Simulation summary

[GGA-PBEsol] rutile-type ZrO2 (P42/mnm, #136) (remark: doubtful): conduction-band effective mass = 0.79 m0
[GGA-PBEsol] CsAgPb2Br6 (P4/mmm, #123): conduction-band effective mass = 0.52 m0
[PBE+D3(BJ)] Sn3S4Se2 (Cm), -1.5% biaxial strain in the (001) plane (remark: doubtful): conduction-band effective mass = 0.33 m0
[PBE+D3(BJ)] SnZnO2 (P4mm, #99) (remark: doubtful): conduction-band effective mass = 0.32 m0
[r²SCAN] NaYbTe2 (R-3m, #166): conduction-band effective mass = 0.44 m0
[GGA-PBEsol] ordered Hf0.75Zr0.25O2 (Pmm2, #25), under biaxial strain of +1.5% in the (010) plane (remark: doubtful: the result may have an error that comes from the set-up or the analysis): conduction-band effective mass = 0.98 m0
[LDA] ordered MoS0.75Te1.25 (Cm, #8): conduction-band effective mass = 0.61 m0
[rev-vdW-DF2] MoWTe4 (C2/m) (remark: doubtful: the k-points may have missed a band edge, or a crossing of bands): conduction-band effective mass = 0.47 m0
[LDA] Ba3Y2O6 (I4/mmm, #139): conduction-band effective mass = 1.27 m0
[PBEsol+D3] Cs2Pb2Cl3Br3 (P-4m2, #115): conduction-band effective mass = 0.21 m0
[PBE+D3(BJ)] 2H-WSe2 (P63/mmc, #194), under biaxial strain of -2% in the (0001) plane: conduction-band effective mass = 0.40 m0
[r²SCAN] Ba2LaNbO6 (C2/m, #12), under biaxial strain of -1.5% in the (010) plane: conduction-band effective mass = 0.81 m0
[PBE+D3(BJ)] Ga2AlP3 (P3m1, #156): conduction-band effective mass = 0.38 m0
[LDA] TiPb3O6 (P4/mmm, #123): conduction-band effective mass = 0.23 m0
[GGA-PBE] Li2TaNbO6 (R3, #146), at 5 gigapascals (remark: doubtful): conduction-band effective mass = 3.87 m0
[LDA] PbSnP2 (R3m, #160): conduction-band effective mass = 0.37 m0
[GGA-PBEsol] KInS2 (R-3m, #166): conduction-band effective mass = 0.21 m0
[GGA-PBEsol] MgCdSSe (R3m, #160): conduction-band effective mass = 0.16 m0
[LDA] ZrSSe (C2/m, #12) (remark: doubtful): conduction-band effective mass = 0.49 m0
[GLLB-SC] CdZnSiTe4 (Aem2, #39): conduction-band effective mass = 0.67 m0
[GGA-PBE] Al2BN3 (P3m1, #156), at 4 gigapascals (remark: doubtful): conduction-band effective mass = 0.68 m0
[LDA+U] KLaTi2O6 (Fm-3m, #225), in the KLaHf2O6 lattice (remark: doubtful): conduction-band effective mass = 0.72 m0
[rVV10] Pb2ScTaO6 (Pmm2): conduction-band effective mass = 0.33 m0
[GGA-PBEsol] Li7TaO6 (R3, #146), +1.5% axial strain in the [1-100] direction (remark: doubtful): conduction-band effective mass = 2.53 m0